DFT results

We ran DFT-r2SCAN on Ti2FeRu2Rh3B2 in Pbam and found that its formation energy per atom is -0.62 eV/atom.

When LaAsS4 in P21/m is calculated with G0W0 from r²SCAN, the calculated G0W0 band gap is 2.78 eV.

When Ba3InCrO6 in R-3c is calculated with DFT-r2SCAN, the maximum local magnetic moment is 2.42 Bohr magnetons, the Js is 0.00 T and the E(lowest non-FM order) − E(FM) is -8 meV per magnetic atom.

When Ag2ZnSiSe4 in I-4 is calculated with HSE06+D3, the calculated minimum vertical gap between the valence and conduction bands is 2.11 eV, the calculated band gap including spin-orbit coupling is 2.05 eV, the theoretical density is 5.59 g/cm3 and the E_hull (compound itself excluded from the hull) is 4 meV/atom.

When ZrV2Al4 in I4/mmm is calculated with DFT-r2SCAN, the bulk elastic modulus is 122 GPa.

When Zn16Ge15SiO48 in R3 is calculated with r²SCANh, the volume per atom is 9.7 Å³/atom.

When PrPa2O6 in Immm is calculated with DFT-r2SCAN (remark: 4f moments left out), the maximum local magnetic moment is 0.40 Bohr magnetons, the Js is 0.09 T, the magnitude of the spin polarisation of the Fermi-level density of states is 93 % and the E(lowest non-FM order) − E(FM) is 5 meV per magnetic atom.

We ran r²SCAN+rVV10, at 300 K with vibrations on Y5BiTe5 in C2/m and found that its r2SCAN volume at 300 K including vibrational effects is 31.97 Å³/atom.

When a Zr6Ru7Al16(100) slab in Fm-3m is calculated with r²SCAN+rVV10, the surface formation energy is 2.26 J/m^2.

We ran DFT-r2SCAN on MgSnO3 in Cmcm and found that its volume per atom is 10.8 Å³/atom.

When a NaInSe2(110) slab in I-42d is calculated with r²SCAN+rVV10, the surface formation energy is 0.50 J/m^2.

When As2Te3 (C2/m) is measured, the band gap is 1.0 eV (298 K). When As2Te3 (monoclinic, C2/m) is measured, the band gap is 1.0 eV (0 K). We ran DFT-HSE06 on β-As2Te3 and found that its calculated minimum vertical gap between the valence and conduction bands is 0.41 eV and its calculated band gap including spin-orbit coupling is 0.21 eV.

When an Ag2SnTe3(11-2) slab in Cc is calculated with r²SCAN+rVV10, the surface formation energy is 0.40 J/m^2.

When BaCdPF in P4/nmm is calculated with derived from a search for surface states (r²SCAN+rVV10), the semilocal Eg(surface)/Eg(bulk) is 90 %.

When a S8O(201) slab in Pca21 is calculated with r²SCAN+rVV10, the surface formation energy is 0.15 J/m^2.

We ran DFT-r2SCAN on infinite-layer LaNiO2 and found that its magnetic moment per atom is 0.00 μB per atom.